Simulation summary

[r²SCAN] Lu-doped wurtzite GaN with Lu on 33.3% of cation sites, (0001) film, equibiaxial strain -1%, one SQS realization (Ga32Lu16N48), single polarization domain (remark: the same calculation in r2SCAN+rVV10 missed its lab check): piezoelectric constant d33,f of a clamped film (along its normal) = 5.61 pm/V
[r2SCAN + Boltzmann transport with a constant relaxation time] LuAuIn (P-62m), r²SCAN geometry (remark: this method missed its lab check on Hall coefficients for a constant mean free path; so anisotropic that a polycrystal's value can lie far from the mean): ordinary weak-field Hall coefficient at 295 K (negative if electron-like) (field along a) = 3.05 ×10⁻¹⁰ m³/C, ordinary weak-field Hall coefficient at 295 K (negative if electron-like) (field along c) = 77.0 ×10⁻¹⁰ m³/C, ordinary weak-field Hall coefficient at 295 K (negative if electron-like) (averaged over directions) = 27.7 ×10⁻¹⁰ m³/C
[GGA-PBEsol] H-terminated Si(100)-(2×1) (one H per dimer atom), band of the Si-H stretch of SiH bonded to three Si (8 modes per cell), 1.2 nm² surface cell: harmonic wavenumber (intensity-weighted mean) = 2098 cm-1
[ωB97M-V//ωB97X-D3(BJ)] dissociative electron attachment to gas-phase MoOCl yielding MoO⁻ + Cl (remark: not checked against measurements; a ground state's spin is unsure): thermochemical threshold energy at 0 K = 3.55 eV